Relaxed structures from a DFT study of these cases:
- a Si vacancy with added 2 H near the interface of Si4O5N2 on Si(001)
- a Si vacancy near the interface of Si4O5N2 on Si(001)

They can include metastable forms and reference structures, such as a clean host or a free molecule. Learned potentials proposed many of the starting structures, and made any amorphous part.

A periodic cell (H8N22O54Si153, charge -2), relaxed in r2SCAN:
237
Lattice="11.5491 0 0 0 11.5491 0 -0.5436 -0.5228 28.8671" pbc="T T T"
O 10.914 7.293 0.156
O 0.398 11.348 0.288
O 3.303 11.317 0.309
Si 10.303 11.416 0.497
Si 9.301 3.84 0.566
O 5.144 6.023 0.582
Si 4.57 7.535 0.646
Si 4.945 11.249 0.623
Si 2.197 3.559 0.653
Si 5.198 3.283 0.827
Si 9.471 7.448 1.003
Si 2.272 7.591 1.012
Si 1.847 11.35 1.113
Si 9.562 1.786 1.807
O 5.561 8.074 1.821
Si 5.47 5.238 2.033
Si 1.793 5.527 2.016
Si 9.552 9.58 1.96
Si 5.483 1.454 2.129
Si 1.839 1.824 2.225
Si 9.378 5.514 2.223
Si 5.534 9.662 2.285
Si 1.817 9.425 2.377
Si 7.58 1.716 3.258
Si 11.356 1.854 3.406
Si 7.387 5.605 3.41
Si 11.405 5.559 3.422
Si 7.614 9.652 3.39
Si 3.648 5.557 3.503
Si 11.339 9.455 3.515
Si 3.695 1.719 3.63
Si 3.688 9.563 3.739
Si 7.489 3.647 4.722
Si 7.493 7.607 4.704
Si 7.578 -0.066 4.82
Si 11.383 3.7 4.849
Si 11.352 7.497 4.813
Si 11.36 11.448 4.787
Si 3.698 3.683 4.914
Si 3.696 7.509 4.875
Si 3.64 11.444 5.054
Si 9.413 3.699 6.134
Si 9.402 7.531 6.136
Si 9.472 -0.102 6.196
Si 1.745 3.679 6.238
Si 5.643 3.669 6.214
Si 1.732 7.53 6.189
Si 5.636 7.553 6.189
Si 5.654 11.424 6.229
Si 1.665 11.434 6.26
Si 9.407 5.613 7.519
Si 1.706 9.471 7.541
Si 9.429 9.48 7.512
Si 1.726 1.781 7.622
Si 5.628 1.77 7.6
Si 9.446 1.812 7.558
Si 1.745 5.624 7.583
Si 5.649 5.62 7.555
Si 5.612 9.478 7.56
Si 3.684 1.749 8.935
Si 7.542 1.766 8.947
Si 3.7 5.635 8.925
Si 7.539 5.628 8.945
Si 11.334 5.617 8.906
Si 3.643 9.492 8.883
Si 7.53 9.488 8.925
Si 11.345 9.483 8.899
Si 11.35 1.795 8.95
Si 11.336 7.564 10.246
Si 3.681 -0.171 10.3
Si 7.5 -0.148 10.324
Si 11.347 -0.146 10.29
Si -0.175 3.703 10.307
Si 3.689 3.679 10.274
Si 7.51 3.689 10.287
Si 3.676 7.593 10.271
Si 7.504 7.568 10.284
Si 1.737 -0.149 11.641
Si 9.43 3.645 11.626
Si 1.708 7.529 11.599
Si 9.44 7.601 11.632
Si 9.438 -0.176 11.679
Si 1.776 3.679 11.658
Si 5.591 3.709 11.663
Si 5.591 7.723 11.651
Si 5.578 11.315 11.705
Si 9.464 5.612 12.859
Si 5.497 5.739 12.876
Si 5.56 1.74 12.999
Si 9.436 1.742 13.047
Si 1.779 5.612 12.996
Si 1.689 9.453 12.95
Si 1.748 1.754 13.058
Si 9.416 9.483 13.101
Si 5.424 9.512 13.217
H 2.999 9.395 13.673
Si 7.493 5.776 14.06
Si -0.215 5.434 14.252
Si -0.191 1.696 14.433
Si 7.474 1.715 14.376
Si 3.683 1.888 14.436
Si 3.686 5.836 14.408
Si -0.164 9.38 14.386
Si 7.48 9.6 14.466
H 3.952 10.353 15.095
Si 7.324 3.841 15.293
Si -0.081 7.341 15.556
Si 7.495 7.548 15.614
Si 3.602 3.88 15.727
Si -0.175 -0.268 15.789
Si -0.257 3.594 15.836
Si 3.762 0.05 15.883
Si 3.736 7.714 15.913
Si 7.619 -0.042 16.035
Si 9.073 3.851 16.745
Si 5.627 4.445 16.803
Si 9.488 7.083 16.75
Si 1.781 6.864 16.934
Si 1.739 0.179 17.026
Si 5.7 6.791 16.953
H 1.63 1.673 17.074
Si 1.693 4.383 17.076
Si 5.602 -0.004 17.332
N 9.296 5.423 17.406
Si 9.684 -0.051 17.454
O 8.325 2.774 17.821
O 5.385 10.141 18.234
O 1.356 7.796 18.259
O 6.044 3.96 18.368
N 9.771 7.63 18.409
O 10.256 1.101 18.528
N 5.686 1.352 18.487
O 6.277 6.956 18.514
O 9.478 10.238 18.47
Si 6.918 2.621 18.635
O 1.991 3.681 18.558
Si 9.706 6.005 18.931
Si 1.849 -0.059 19.355
Si 9.389 8.929 19.41
O 11.129 5.436 19.471
N 3.564 -0.1 19.64
O 3.418 8.671 19.578
Si 4.433 9.942 19.551
Si 1.81 8.361 19.684
Si 4.552 1.319 19.812
Si 7.136 7.055 19.869
Si 10.873 1.311 20.027
N 1.05 1.477 19.976
Si 1.925 3.029 20.034
N 7.802 8.66 20.014
N 8.492 5.921 20.122
N 1.189 9.982 20.061
O 7.413 2.345 20.153
N 3.487 2.523 20.596
O 1.363 7.099 20.712
O 7.56 -0.301 20.822
Si 0.452 5.699 20.814
O 10.367 9.018 20.766
O 5.412 9.701 20.825
O 10.603 -0.01 20.92
O 10.15 2.492 20.89
H 6.17 6.833 20.949
O 1.329 4.291 20.985
Si 7.017 9.739 21.061
Si 7.051 1.187 21.25
Si -0.104 10.186 21.17
N 5.372 1.157 21.38
Si 9.019 5.638 21.717
N 10.751 5.861 22.032
H 2.903 0.518 22.113
Si 3.878 1.611 22.085
O 8.634 4.151 22.233
Si 9.259 2.664 22.253
O 8.009 1.641 22.477
O 8.111 6.673 22.58
O 7.321 9.263 22.603
O 0.532 10.366 22.675
Si 7.236 7.809 23.308
O 5.646 7.418 23.369
O 10.19 2.446 23.555
O 3.937 2.055 23.662
H 1.309 4.787 23.704
Si 10.959 6.157 23.711
O 10.793 7.745 24.066
Si 1.007 10.886 24.155
H 7.075 4.389 24.327
N 0.862 5.463 24.31
O 3.229 8.084 24.335
O 2.515 -0.074 24.382
O 9.661 5.53 24.48
O 0.059 0.551 24.637
Si 4.712 7.51 24.684
Si 3.578 1.04 24.919
Si 10.491 1.671 24.932
N 7.835 7.749 24.919
N 0.879 9.48 25.124
N 7.113 4.95 25.167
Si 8.387 6.088 25.315
Si 10.905 8.753 25.335
O 4.915 0.271 25.421
O 4.603 6.026 25.373
O 9.79 9.916 25.428
Si 2.197 8.5 25.54
O 9.209 0.925 25.592
N 5.378 8.621 25.816
O 11.001 2.785 25.976
Si 1.351 5.548 25.961
Si 7.06 8.832 26.029
N 7.273 10.555 26.019
O 3.031 1.945 26.145
Si 5.737 5.143 26.165
O 1.818 7.075 26.221
Si 8.902 11.02 26.235
O 2.48 4.468 26.389
O 2.961 9.383 26.646
Si 5.932 -0.081 26.652
O 10.881 7.913 26.713
N 5.099 3.671 26.79
N 8.867 6.158 26.943
Si 3.404 3.287 27.016
N 0.005 5.257 27.003
Si 4.454 9.102 27.169
O 6.49 1.298 27.299
Si -0.393 3.616 27.345
O 6.295 6.033 27.415
Si 10.458 6.511 27.421
O 7.451 8.383 27.548
O 9.228 11.015 27.827
Si 6.08 2.753 27.929
Si 7.626 6.798 27.949
N 5.101 10.537 27.877
O 0.729 2.834 28.191
O 4.371 7.882 28.207
O 9.893 3.597 28.318
O 7.438 3.446 28.465
H 1.21 7.313 28.524
N 3.193 2.99 28.728

A periodic cell (H8N22O54Si153, charge -2), relaxed in r2SCAN:
237
Lattice="11.5491 0 0 0 11.5491 0 -0.5436 -0.5228 28.8671" pbc="T T T"
O 10.914 7.288 0.153
O 0.398 11.341 0.284
O 3.303 11.308 0.306
Si 10.303 11.41 0.495
Si 9.302 3.833 0.563
O 5.144 6.016 0.58
Si 4.57 7.528 0.643
Si 4.945 11.243 0.621
Si 2.197 3.552 0.65
Si 5.198 3.276 0.825
Si 9.472 7.442 1.002
Si 2.272 7.582 1.012
Si 1.847 11.341 1.111
Si 9.561 1.779 1.804
O 5.561 8.068 1.817
Si 5.47 5.232 2.031
Si 1.792 5.518 2.017
Si 9.552 9.574 1.959
Si 5.482 1.447 2.127
Si 1.839 1.815 2.221
Si 9.378 5.508 2.221
Si 5.534 9.655 2.282
Si 1.816 9.417 2.375
Si 7.579 1.709 3.256
Si 11.356 1.846 3.402
Si 11.403 5.55 3.424
Si 7.387 5.598 3.409
Si 7.614 9.644 3.389
Si 3.648 5.55 3.502
Si 11.338 9.447 3.514
Si 3.694 1.713 3.627
Si 3.688 9.556 3.736
Si 7.487 3.639 4.722
Si 7.492 7.6 4.705
Si 7.576 -0.073 4.818
Si 11.38 3.689 4.848
Si 11.35 7.489 4.813
Si 11.358 11.441 4.785
Si 3.696 3.676 4.913
Si 3.695 7.503 4.874
Si 3.638 11.438 5.051
Si 9.41 3.685 6.135
Si 9.4 7.523 6.137
Si 9.469 -0.112 6.193
Si 1.742 3.673 6.237
Si 5.641 3.663 6.215
Si 1.73 7.525 6.188
Si 5.635 7.548 6.189
Si 5.652 11.418 6.227
Si 1.663 11.428 6.257
Si 9.405 5.6 7.515
Si 1.703 9.466 7.538
Si 9.424 9.473 7.512
Si 1.721 1.775 7.621
Si 5.623 1.762 7.598
Si 9.438 1.797 7.561
Si 1.743 5.619 7.58
Si 5.648 5.615 7.555
Si 5.609 9.473 7.561
Si 3.679 1.744 8.934
Si 11.345 1.783 8.949
Si 3.698 5.634 8.925
Si 7.54 5.622 8.944
Si 11.332 5.606 8.902
Si 3.639 9.49 8.883
Si 7.527 9.482 8.928
Si 11.341 9.479 8.896
Si 7.532 1.752 8.953
Si 11.324 7.557 10.236
Si 3.673 -0.175 10.302
Si 7.487 -0.161 10.341
Si 11.346 -0.155 10.295
Si -0.178 3.691 10.304
Si 3.686 3.677 10.27
Si 7.509 3.682 10.282
Si 3.675 7.592 10.271
Si 7.493 7.561 10.284
Si 9.428 3.638 11.624
Si 1.695 7.53 11.583
Si 9.434 7.607 11.626
Si 1.736 -0.153 11.65
Si 9.436 -0.175 11.683
Si 1.774 3.65 11.654
Si 5.591 3.703 11.655
Si 5.585 7.766 11.656
Si 5.56 11.328 11.719
Si 9.458 5.614 12.847
Si 5.52 5.752 12.833
Si 5.542 1.751 13.013
Si 1.742 5.601 12.958
Si 1.688 9.44 12.95
Si 1.776 1.742 13.081
Si 9.44 1.743 13.053
Si 9.411 9.484 13.104
Si 5.387 9.555 13.273
H 3.014 9.379 13.653
Si 7.49 5.78 14.055
Si -0.228 5.428 14.248
Si 3.68 5.743 14.315
Si -0.18 1.68 14.434
Si 7.47 1.707 14.37
Si -0.167 9.411 14.393
Si 3.697 1.777 14.498
Si 7.479 9.641 14.475
Si 7.319 3.841 15.276
Si -0.121 7.351 15.529
Si 7.502 7.572 15.589
Si 3.836 -0.255 15.669
Si 3.59 3.835 15.712
H 3.642 8.861 15.671
Si -0.127 -0.255 15.826
Si -0.276 3.584 15.826
Si 3.708 7.399 16.026
Si 7.609 -0.027 16.052
Si 9.055 3.849 16.743
Si 5.615 4.425 16.789
Si 9.469 7.081 16.755
Si 1.881 0.164 16.951
H 1.746 1.662 17.014
Si 1.645 6.811 16.98
Si 5.785 6.761 16.967
Si 1.679 4.344 17.058
Si 5.527 -0.011 17.262
Si 9.688 -0.046 17.446
N 9.283 5.421 17.408
O 8.303 2.766 17.802
O 5.355 10.136 18.209
O 6.03 3.943 18.349
O 1.315 7.809 18.264
N 9.762 7.629 18.407
O 10.237 1.111 18.526
N 5.664 1.334 18.47
O 6.294 6.938 18.53
O 9.481 10.239 18.463
Si 6.895 2.594 18.618
O 1.988 3.697 18.552
Si 9.704 6.003 18.933
Si 1.854 -0.057 19.303
Si 9.39 8.936 19.407
O 11.134 5.445 19.463
Si 4.426 9.942 19.535
O 3.406 8.666 19.55
N 3.557 -0.107 19.654
Si 1.799 8.372 19.686
Si 4.547 1.308 19.802
N 1.047 1.48 19.939
Si 7.15 7.053 19.889
Si 10.873 1.316 20.015
Si 1.925 3.025 20.023
N 7.806 8.659 20.016
N 1.183 9.991 20.039
O 7.403 2.335 20.135
N 8.498 5.917 20.128
N 3.484 2.522 20.586
O 1.364 7.1 20.708
O 7.553 -0.307 20.818
Si 0.455 5.698 20.812
O 10.372 9.025 20.76
O 5.406 9.685 20.807
O 10.606 0 20.916
O 10.154 2.498 20.884
O 1.328 4.289 20.976
H 6.174 6.833 20.958
Si 7.008 9.737 21.056
Si 7.044 1.184 21.239
Si -0.099 10.197 21.159
N 5.367 1.153 21.375
Si 9.024 5.632 21.724
N 10.756 5.857 22.032
H 2.887 0.528 22.11
Si 3.872 1.611 22.076
Si 9.26 2.659 22.247
O 8.635 4.147 22.235
O 8.008 1.639 22.463
O 8.114 6.673 22.578
O 7.31 9.258 22.599
O 0.54 10.366 22.664
Si 7.234 7.806 23.307
O 5.646 7.408 23.368
O 10.188 2.438 23.55
O 3.938 2.053 23.656
H 1.304 4.773 23.708
Si 10.963 6.153 23.712
O 10.795 7.74 24.064
Si 1.01 10.883 24.147
H 7.079 4.381 24.328
N 0.865 5.458 24.309
O 3.23 8.079 24.331
O 2.517 -0.077 24.378
O 9.661 5.526 24.475
O 0.06 0.546 24.631
Si 4.712 7.503 24.683
Si 3.581 1.038 24.912
Si 10.492 1.665 24.928
N 7.836 7.745 24.917
N 0.88 9.477 25.116
N 7.114 4.947 25.165
Si 8.388 6.084 25.312
Si 10.907 8.75 25.332
O 4.916 0.269 25.418
O 4.603 6.02 25.373
O 9.791 9.912 25.425
Si 2.198 8.496 25.535
O 9.211 0.92 25.59
N 5.378 8.615 25.814
O 11.001 2.781 25.971
Si 1.353 5.545 25.961
Si 7.06 8.828 26.028
N 7.273 10.55 26.017
O 3.032 1.943 26.14
Si 5.738 5.138 26.164
O 1.817 7.073 26.217
Si 8.902 11.015 26.234
O 2.482 4.466 26.39
Si 5.932 -0.086 26.649
O 2.961 9.38 26.642
O 10.884 7.91 26.711
N 5.1 3.666 26.788
N 8.869 6.155 26.94
Si 3.405 3.282 27.014
N 0.006 5.253 27
Si 4.453 9.097 27.166
O 6.492 1.293 27.298
Si -0.393 3.611 27.341
O 6.296 6.029 27.413
Si 10.459 6.508 27.418
O 7.452 8.379 27.547
O 9.228 11.009 27.825
Si 6.08 2.747 27.927
Si 7.628 6.793 27.947
N 5.101 10.532 27.874
O 0.73 2.829 28.188
O 4.367 7.876 28.203
O 9.893 3.591 28.314
O 7.438 3.441 28.463
H 1.211 7.302 28.523
N 3.193 2.983 28.726

A periodic cell (H8N22O54Si153, charge -1, net moment 1 μB), relaxed in r2SCAN:
237
Lattice="11.5491 0 0 0 11.5491 0 -0.5436 -0.5228 28.8671" pbc="T T T"
O 10.914 7.295 0.163
O 0.396 11.348 0.292
O 3.303 11.319 0.315
Si 10.301 11.416 0.495
Si 2.197 3.558 0.648
Si 9.3 3.842 0.565
O 5.144 6.024 0.584
Si 4.57 7.536 0.647
Si 4.946 11.25 0.62
Si 5.197 3.283 0.823
Si 9.469 7.449 1.003
Si 2.271 7.591 1.009
Si 1.846 11.349 1.113
Si 9.56 1.787 1.804
O 5.555 8.072 1.83
Si 5.469 5.237 2.03
Si 1.791 5.527 2.012
Si 9.551 9.58 1.959
Si 5.483 1.454 2.127
Si 1.837 1.825 2.222
Si 9.376 5.515 2.223
Si 5.533 9.662 2.283
Si 1.816 9.424 2.376
Si 7.58 1.717 3.253
Si 11.354 1.856 3.401
Si 7.385 5.605 3.408
Si 11.403 5.558 3.418
Si 7.614 9.652 3.389
Si 3.646 5.559 3.498
Si 11.337 9.455 3.512
Si 3.694 1.721 3.624
Si 3.687 9.564 3.737
Si 7.486 3.647 4.719
Si 7.494 7.606 4.701
Si 7.579 -0.064 4.815
Si 11.379 3.701 4.845
Si 11.352 7.495 4.807
Si 11.361 11.45 4.78
Si 3.694 3.683 4.906
Si 3.695 7.51 4.87
Si 3.638 11.447 5.049
Si 9.409 3.698 6.133
Si 9.404 7.526 6.131
Si 9.473 -0.1 6.189
Si 1.742 3.68 6.228
Si 5.638 3.67 6.207
Si 1.731 7.53 6.184
Si 5.637 7.552 6.182
Si 5.654 11.428 6.22
Si 1.664 -0.112 6.253
Si 5.643 5.62 7.549
Si 9.412 5.609 7.52
Si 1.703 9.473 7.53
Si 5.614 9.48 7.547
Si 9.44 9.479 7.497
Si 1.719 1.785 7.613
Si 5.62 1.771 7.593
Si 9.449 1.811 7.556
Si 1.741 5.622 7.574
Si 3.674 1.76 8.926
Si 7.538 1.78 8.934
Si 3.693 5.627 8.916
Si 7.536 5.612 8.935
Si 11.339 5.609 8.908
Si 3.644 9.496 8.864
Si 7.538 9.489 8.901
Si 11.347 9.484 8.894
Si 11.352 1.798 8.95
Si 3.655 7.595 10.246
Si 7.54 7.564 10.25
Si 11.345 7.563 10.235
Si 3.655 -0.167 10.277
Si 7.536 -0.142 10.291
Si 11.353 -0.145 10.286
Si -0.166 3.697 10.317
Si 3.682 3.68 10.279
Si 7.508 3.685 10.298
Si 5.587 -0.124 11.624
Si 9.435 3.644 11.628
Si 1.707 7.526 11.601
Si 5.603 7.642 11.573
Si 9.454 7.599 11.624
Si 9.449 -0.157 11.682
Si 1.733 -0.14 11.65
Si 1.784 3.663 11.679
Si 5.581 3.698 11.67
Si 9.475 5.614 12.854
Si 5.509 5.723 12.883
Si 1.631 9.454 12.944
Si 5.543 1.752 13.041
Si 1.772 5.611 12.995
Si 5.736 9.537 12.998
Si 1.771 1.74 13.092
Si 9.444 1.755 13.063
Si 9.425 9.487 13.08
H 2.808 9.408 13.84
H 4.525 9.484 13.839
Si 7.507 5.781 14.054
Si -0.215 5.441 14.26
Si -0.181 1.696 14.449
Si 7.477 1.722 14.384
Si 3.687 5.81 14.394
Si -0.195 9.41 14.401
Si 3.685 1.716 14.516
Si 7.556 9.621 14.524
Si 7.319 3.857 15.293
Si -0.109 7.36 15.549
Si 7.503 7.544 15.612
Si 3.601 3.822 15.723
Si -0.161 -0.249 15.824
Si -0.264 3.604 15.842
Si 3.765 11.252 15.821
Si 3.736 7.664 15.985
Si 7.604 -0.012 16.067
Si 9.062 3.856 16.753
Si 5.607 4.446 16.803
Si 9.482 7.085 16.774
Si 1.802 0.162 17.011
H 1.715 1.663 17.026
Si 5.733 6.8 16.977
Si 1.723 6.885 16.954
Si 1.705 4.378 17.07
Si 5.546 -0.043 17.324
N 9.288 5.426 17.417
Si 9.681 -0.044 17.469
O 8.3 2.764 17.798
O 1.336 7.818 18.271
O 5.402 10.126 18.28
O 6.033 3.953 18.353
N 9.76 7.634 18.421
O 10.239 1.114 18.533
N 5.657 1.343 18.465
O 6.296 6.949 18.525
O 9.463 10.238 18.471
Si 6.895 2.602 18.621
O 1.987 3.705 18.557
Si 9.701 6.007 18.949
Si 1.846 -0.058 19.351
Si 9.378 8.937 19.425
O 11.132 5.446 19.47
O 3.411 8.666 19.586
Si 4.43 9.938 19.584
N 3.558 -0.108 19.653
Si 1.802 8.371 19.704
Si 4.541 1.316 19.809
Si 7.14 7.054 19.896
Si 10.869 1.322 20.03
N 1.044 1.486 19.956
Si 1.923 3.035 20.032
N 7.794 8.66 20.031
O 7.402 2.331 20.132
N 8.49 5.918 20.135
N 1.181 9.989 20.065
N 3.482 2.526 20.587
O 1.358 7.102 20.716
O 7.549 -0.305 20.821
Si 0.449 5.7 20.823
O 10.362 9.029 20.772
O 10.6 0.001 20.919
O 10.146 2.504 20.89
O 5.4 9.69 20.862
O 1.325 4.292 20.983
H 6.156 6.826 20.957
Si 7.008 9.74 21.082
Si 7.044 1.185 21.245
Si -0.109 10.198 21.18
N 5.365 1.159 21.373
Si 9.017 5.637 21.734
N 10.75 5.86 22.039
H 2.889 0.533 22.11
Si 3.873 1.618 22.084
O 8.627 4.151 22.241
Si 9.256 2.666 22.257
O 8.005 1.643 22.467
O 8.109 6.682 22.581
O 7.329 9.269 22.619
O 0.527 10.376 22.68
Si 7.238 7.813 23.321
O 5.648 7.423 23.373
O 10.189 2.443 23.553
O 3.94 2.059 23.66
H 1.281 4.752 23.725
Si 10.961 6.158 23.72
O 10.798 7.744 24.073
Si 1.007 10.893 24.163
H 7.078 4.386 24.334
N 0.864 5.463 24.313
O 3.229 8.09 24.337
O 2.517 -0.07 24.38
O 9.657 5.531 24.479
O 0.062 0.558 24.646
Si 4.711 7.513 24.686
Si 3.58 1.043 24.918
Si 10.489 1.674 24.936
N 7.838 7.749 24.929
N 0.879 9.485 25.127
N 7.112 4.952 25.171
Si 8.387 6.087 25.322
Si 10.906 8.756 25.34
O 4.916 0.275 25.422
O 4.601 6.029 25.375
O 9.79 9.919 25.429
Si 2.198 8.504 25.541
O 9.207 0.929 25.594
N 5.379 8.622 25.821
O 10.994 2.795 25.975
Si 1.352 5.552 25.965
Si 7.061 8.833 26.036
N 7.273 10.556 26.022
O 3.03 1.948 26.143
Si 5.735 5.146 26.166
O 1.814 7.08 26.22
Si 8.901 11.022 26.235
O 2.48 4.473 26.395
Si 5.933 -0.078 26.652
O 10.879 7.919 26.721
O 2.96 9.385 26.651
N 5.098 3.673 26.791
N 8.869 6.157 26.95
Si 3.404 3.288 27.014
N 0.007 5.261 27.009
Si 4.454 9.105 27.17
O 6.493 1.3 27.302
Si -0.394 3.621 27.346
O 6.293 6.036 27.418
Si 10.459 6.515 27.426
O 7.451 8.385 27.556
O 9.227 11.017 27.828
Si 6.081 2.755 27.925
N 5.101 10.541 27.879
Si 7.625 6.799 27.951
O 0.727 2.833 28.19
O 4.373 7.889 28.215
O 9.895 3.601 28.325
O 7.436 3.449 28.468
H 1.208 7.317 28.522
N 3.192 2.989 28.728

A periodic cell (H8N22O54Si153, charge -1, net moment 1 μB), relaxed in r2SCAN:
237
Lattice="11.5491 0 0 0 11.5491 0 -0.5436 -0.5228 28.8671" pbc="T T T"
O 10.91 7.29 0.161
O 0.392 11.343 0.292
O 3.299 11.315 0.314
Si 10.297 11.415 0.495
Si 9.297 3.839 0.567
O 5.143 6.019 0.585
Si 4.566 7.53 0.646
Si 4.941 11.246 0.622
Si 2.194 3.555 0.654
Si 5.194 3.279 0.826
Si 9.465 7.443 1.003
Si 2.267 7.582 1.012
Si 1.842 11.344 1.114
Si 9.556 1.783 1.807
O 5.551 8.068 1.828
Si 5.465 5.233 2.033
Si 1.785 5.52 2.02
Si 9.545 9.576 1.958
Si 5.477 1.449 2.13
Si 1.832 1.819 2.226
Si 9.372 5.511 2.226
Si 5.526 9.657 2.284
Si 1.811 9.417 2.375
Si 7.574 1.71 3.256
Si 11.348 1.847 3.407
Si 11.396 5.549 3.428
Si 7.38 5.599 3.411
Si 7.607 9.645 3.387
Si 3.642 5.551 3.503
Si 11.331 9.447 3.511
Si 3.689 1.713 3.628
Si 3.68 9.556 3.737
Si 7.479 3.639 4.721
Si 7.485 7.602 4.702
Si 7.57 -0.073 4.815
Si 11.344 7.49 4.812
Si 11.352 11.439 4.783
Si 3.688 3.675 4.911
Si 11.369 3.689 4.856
Si 3.688 7.503 4.873
Si 3.632 11.437 5.051
Si 9.394 3.684 6.143
Si 9.392 7.522 6.133
Si 1.736 3.669 6.236
Si 5.633 3.66 6.212
Si 1.724 7.522 6.186
Si 5.629 7.546 6.185
Si 5.646 11.416 6.223
Si 9.462 11.434 6.19
Si 1.657 11.424 6.255
Si 5.638 5.613 7.549
Si 9.396 5.606 7.519
Si 1.696 9.463 7.537
Si 9.42 9.47 7.508
Si 1.714 1.769 7.617
Si 5.614 1.759 7.595
Si 9.426 1.789 7.562
Si 1.734 5.615 7.577
Si 5.603 9.471 7.555
Si 3.673 1.737 8.93
Si 11.336 1.786 8.94
Si 3.69 5.622 8.917
Si 7.526 5.613 8.942
Si 11.325 5.609 8.901
Si 3.635 9.484 8.877
Si 7.519 9.478 8.922
Si 11.335 9.476 8.893
Si 7.517 1.739 8.955
Si 11.329 7.558 10.237
Si 3.657 -0.183 10.297
Si 7.473 -0.179 10.347
Si 11.327 -0.151 10.28
Si -0.183 3.691 10.295
Si 3.682 3.666 10.265
Si 7.512 3.669 10.277
Si 3.659 7.582 10.258
Si 7.507 7.559 10.278
Si 1.714 -0.143 11.63
Si 9.429 3.638 11.62
Si 1.768 3.666 11.642
Si 5.594 3.667 11.64
Si 1.698 7.524 11.592
Si 9.437 7.597 11.628
Si 5.578 7.663 11.631
Si 9.426 -0.171 11.681
Si 5.529 11.295 11.736
Si 9.474 5.607 12.848
Si 5.525 5.685 12.852
Si 1.651 9.458 12.928
Si 5.559 1.726 13.013
Si 1.767 5.599 12.973
Si 9.438 1.747 13.051
Si 1.741 1.754 13.055
Si 9.404 9.485 13.087
Si 5.497 9.433 13.218
H 2.904 9.41 13.726
Si 7.509 5.765 14.051
Si -0.21 5.441 14.248
Si 3.702 5.755 14.343
Si -0.187 1.711 14.439
Si 7.479 1.713 14.382
Si 3.676 1.87 14.431
Si -0.186 9.403 14.383
Si 7.504 9.601 14.507
H 3.9 10.333 15.18
Si 7.347 3.842 15.294
Si -0.078 7.361 15.534
Si 7.545 7.537 15.605
Si 3.622 3.857 15.731
Si -0.174 -0.249 15.793
Si -0.243 3.616 15.84
Si 3.82 7.599 15.842
Si 3.757 0.065 15.911
Si 7.624 -0.028 16.053
Si 9.089 3.859 16.756
Si 5.646 4.442 16.802
Si 9.52 7.087 16.764
Si 5.777 6.788 16.949
Si 1.788 6.922 16.898
Si 1.73 0.206 17.041
H 1.618 1.7 17.07
Si 1.726 4.401 17.07
Si 5.606 0.009 17.346
N 9.308 5.432 17.411
Si 9.695 -0.039 17.467
O 8.335 2.782 17.824
O 1.402 7.853 18.22
O 5.382 10.146 18.227
O 6.057 3.967 18.365
N 9.79 7.638 18.415
O 10.267 1.115 18.531
N 5.696 1.365 18.491
O 6.29 6.971 18.515
O 9.489 10.243 18.468
Si 6.931 2.629 18.646
O 2.005 3.719 18.559
Si 9.713 6.011 18.942
Si 1.857 -0.038 19.368
Si 9.4 8.939 19.418
O 11.138 5.44 19.467
N 3.573 -0.084 19.637
O 3.431 8.685 19.581
Si 4.442 9.958 19.559
Si 1.822 8.385 19.676
Si 4.561 1.335 19.822
Si 7.146 7.069 19.881
Si 10.883 1.329 20.034
N 1.06 1.502 19.973
Si 1.939 3.053 20.037
N 7.812 8.673 20.016
N 8.496 5.93 20.125
N 1.198 10 20.058
O 7.421 2.357 20.161
N 3.498 2.541 20.596
O 1.362 7.115 20.677
O 7.57 -0.287 20.823
Si 0.457 5.713 20.814
O 10.38 9.031 20.767
O 5.425 9.719 20.824
O 10.618 0.004 20.918
O 10.155 2.506 20.893
H 6.165 6.848 20.946
O 1.341 4.31 20.985
Si 7.03 9.753 21.069
Si -0.093 10.199 21.177
Si 7.059 1.198 21.261
N 5.38 1.17 21.384
Si 9.024 5.649 21.725
N 10.758 5.876 22.031
H 2.904 0.539 22.108
Si 3.885 1.627 22.093
O 8.639 4.161 22.233
Si 9.268 2.677 22.261
O 8.018 1.652 22.484
O 8.109 6.689 22.571
O 7.33 9.273 22.606
O 0.544 10.374 22.675
Si 7.237 7.819 23.314
O 5.648 7.431 23.367
O 10.202 2.456 23.557
O 3.944 2.063 23.668
H 1.274 4.749 23.725
Si 10.963 6.165 23.717
O 10.8 7.75 24.072
Si 1.012 10.893 24.163
H 7.078 4.388 24.329
N 0.864 5.465 24.311
O 3.229 8.09 24.336
O 2.52 -0.067 24.378
O 9.656 5.536 24.469
O 0.062 0.557 24.639
Si 4.711 7.514 24.684
Si 3.581 1.044 24.924
Si 10.492 1.675 24.936
N 7.837 7.752 24.922
N 0.88 9.486 25.128
N 7.112 4.952 25.166
Si 8.387 6.089 25.316
Si 10.907 8.759 25.342
O 4.916 0.275 25.425
O 4.603 6.027 25.369
O 9.791 9.921 25.43
Si 2.199 8.504 25.542
O 9.208 0.929 25.587
N 5.379 8.62 25.821
O 10.996 2.79 25.981
Si 1.35 5.551 25.964
Si 7.06 8.833 26.034
N 7.273 10.556 26.022
O 3.028 1.948 26.148
Si 5.735 5.144 26.163
O 1.813 7.079 26.218
Si 8.9 11.024 26.235
O 2.478 4.472 26.394
Si 5.932 -0.08 26.656
O 10.88 7.919 26.721
O 2.961 9.384 26.65
N 5.097 3.673 26.792
N 8.868 6.158 26.943
Si 3.402 3.289 27.018
N 0.005 5.26 27.008
Si 4.454 9.101 27.172
O 6.491 1.298 27.305
Si -0.395 3.62 27.35
O 6.293 6.034 27.414
Si 10.457 6.514 27.424
O 7.452 8.383 27.553
O 9.226 11.022 27.827
Si 6.078 2.754 27.928
Si 7.625 6.796 27.948
N 5.1 10.536 27.881
O 0.725 2.832 28.195
O 4.368 7.882 28.212
O 9.892 3.602 28.326
O 7.434 3.448 28.47
H 1.205 7.303 28.523
N 3.189 2.989 28.731
